{"compound": "orthorhombic AgRbH2Br4 (100) surface", "space_group": "I222, orthorhombic", "system": "9.2 Å thick film", "method": "GGA-PBEsol", "conduction band minimum below the vacuum level [eV]": 3.35}
{"compound": "AlGa3Ba", "system": "(100)-oriented film, ~11 Å thick, outermost Al replaced by Sn", "method": "HISS", "remark": "doubtful", "mean density of states in a window of roughly ±0.2 eV centred on E_F [states/eV per atom]": 0.296}
{"compound": "La6RhZn2", "space_group": "P-62m", "system": "neutral Rh interstitial, 27-atom cell", "method": "TM", "mean density of states in a window of roughly ±0.4 eV centred on E_F [states/eV per atom]": 1.182}
{"compound": "monoclinic CuCsAs", "space_group": "C2/m, monoclinic", "system": "neutral Cu_As, supercell of 36 atoms", "method": "HSE", "mean density of states in a window of roughly ±0.4 eV centred on E_F [states/eV per atom]": 0.326}
{"compound": "Ti12InSn3", "space_group": "Pmmm", "system": "neutral Ti vacancy (site 3 of 5), 32-atom cell", "method": "r²SCAN", "average outward movement of the atoms coordinating the defect site [Å]": 0.000, "maximum host-atom displacement Δr_max [Å]": 0.125}
{"compound": "trigonal TaZrS2Te2", "space_group": "P3m1, trigonal", "system": "vanadium substituting for Ta, substitution level 1/4", "method": "BEEF-vdW", "mean density of states in a window of roughly ±0.4 eV centred on E_F [states/eV per atom]": 0.418, "spin polarisation of the electronic states near the Fermi level [%]": 12.62, "net spin magnetisation per cell [μB]": 2.933, "largest on-site spin moment [μB]": 2.050}
{"compound": "InSbTe2", "system": "As_Te (5-fold site) in a sheet, substitution level 1/16", "method": "GGA-PBEsol", "lattice constant a [Å]": 4.383, "cell length b [Å]": 4.409, "thickness d from the bottommost to the topmost atom [Å]": 9.275, "doped-site bond distance d_avg, averaged over the 5 nearest neighbours [Å]": 2.866, "ΔA_atom/A_atom [%]": -1.251}
{"compound": "rhombohedral ordered In0.6Al0.4Sb", "space_group": "R3m, rhombohedral", "method": "r²SCAN", "calculated largest gap near E_F [eV]": 0.659, "calculated highest occupied to lowest unoccupied eigenvalue gap [eV]": 0.659}